Simulation summary

crystal, symmetry, system, method, bulk elastic modulus [GPa], observed
Ti2Cd7B2, P-6m2, -, r2SCAN, 65, -
Ag2Tl2ICl3, Fmm2, -, r2SCAN+rVV10, 29, -
Ca4Al2Si2O11, C2, -, r2SCAN, 153, -
Cr2SiB2, Pmmn, nonmagnetic calculation, r2SCAN, 277, -
ThCo2Si2, I4/mmm, -, r2SCAN, 157, -
BiGa3Ni2, R-3m, -, r2SCAN, 49, -
K2NaYF6, P21/c, -, r2SCAN, 41, -
cubic perovskite sodium magnesium fluoride, -, -, r2SCAN, 79, "NaMgF3 (perovskite, Pnma): bulk modulus = 75.7 GPa (298 K, adiabatic, Voigt-Reuss-Hill average)"
AlZnNi2, Fm-3m, -, r2SCAN, 174, -
Ni2SiAs, P21/m, -, PBE, 136, -
Au7Rb2, P-3m1, -, r2SCAN, 72, -
CaBe2N2, Pnma, -, r2SCAN, 81, -
LiRhZnSb, F-43m, -, r2SCAN, 111, -
KC5F3, P-3, -, r2SCAN+rVV10, 76, -
CdPt2La4As3, P3m1, -, r2SCAN, 77, -
KBiCdO4, P21/m, -, r2SCAN+rVV10, 59, -
HgB2O3F2, Cm, -, r2SCAN+rVV10, 54, -
CsGdZnSe3, Cmcm, -, r2SCAN+rVV10, 28, -
V4Cr2C3H3, C2/m, no spin, r2SCAN, 278, -
PbFCl-type lead fluoroiodide, -, -, r2SCAN+rVV10, 27, -
Pd4Ni2As3, Amm2, -, r2SCAN, 155, -
cobalt chromate, Cmcm, -, r2SCAN+rVV10, 87, -
BeTiSi, P63/mmc, -, r2SCAN, 142, -
sodium thioantimonate, I-42m, -, PBE, 22, -